With r2SCAN, we obtain for Ru3Co2Ga5 (space group R-3m, #166) (remark: doubtful) an electronic density of states near the Fermi level (within about 0.2 eV) of 0.499 states/eV per atom.

With PBEsol, we obtain for PdNi (space group P-6m2) an electronic density of states near the Fermi level (within about 0.2 eV) of 1.947 states/eV per atom, an avg. Fermi velocity vF of 2.029 10⁵ m/s, a spin polarization P close to the Fermi level of -82.10 %, a G_VRH of 64.39 GPa, a Young's modulus (Voigt–Reuss–Hill average) of 174.9 GPa and a C11 of 298.8 GPa.

With AM05, we obtain for MnFeNi2 (space group C2/m) (+1% uniaxial strain along [100]) (remark: not the ground state) an electronic density of states near the Fermi level (within about 0.2 eV) of 1.545 states/eV per atom, an avg. Fermi velocity vF of 2.161 10⁵ m/s, a spin polarization P close to the Fermi level of 5.38 % and a maximum local spin moment of 2.165 μ_B.

With PBE, we obtain for CoNi3Si4 (space group R3, #146) (under biaxial strain of -1.5% in the (0001) plane) an electronic density of states near the Fermi level (within about 0.2 eV) of 0.302 states/eV per atom, an elastic strain energy of 5.173 meV atom⁻¹ and a mean biaxial stress (tension positive) of -4.877 GPa.

With PBE, we obtain for SSnO4 (space group Cmmm, #65) an electronic density of states near the Fermi level (within about 0.2 eV) of 0.133 states/eV per atom.

Calculations on Y2MoN2O2 (space group P-6m2, #187) with PBEsol yield an electronic density of states near the Fermi level (within about 0.2 eV) of 0.290 states/eV per atom and a maximum local spin moment of 0.665 μ_B.

With RPBE, we obtain for Ge3Si2C (space group P3m1) (+2% biaxial strain in the (11-20) plane, other dimensions held) an electronic density of states near the Fermi level (within about 0.2 eV) of 0.073 states/eV per atom.

With PBE, we obtain for a sheet of Zr2SSe2Te (remark: doubtful) an electronic density of states near the Fermi level (within about 0.2 eV) of 0.126 states/eV per atom.

With RPBE, we obtain for Ag2Bi (space group R-3m, #166) an electronic density of states near the Fermi level (within about 0.2 eV) of 0.294 states/eV per atom, an avg. Fermi velocity vF of 11.21 10⁵ m/s, a ħω_p (directional average) of 7.386 eV, an unscreened plasma energy in the basal plane of 7.728 eV, a c-axis unscreened plasma energy of 6.650 eV and a direction-averaged ρλ of 11.85 10⁻¹⁶ Ω m².

With PBE, we obtain for NbVW2 (space group P2/m, #10) (uniaxially strained by +1.2% along [010]) an electronic density of states near the Fermi level (within about 0.2 eV) of 0.817 states/eV per atom, an avg. Fermi velocity vF of 4.696 10⁵ m/s, an elastic strain energy of 1.312 meV atom⁻¹ and a uniaxial normal stress (compression negative) of 2.073 GPa.

With SCAN, we obtain for FeB-type hafnium monosilicide an electronic density of states near the Fermi level (within about 0.2 eV) of 0.207 states/eV per atom.

Calculations on Bi2Sb (space group C2/m, #12) with rev-vdW-DF2 (remark: doubtful) yield an electronic density of states near the Fermi level (within about 0.2 eV) of 0.096 states/eV per atom.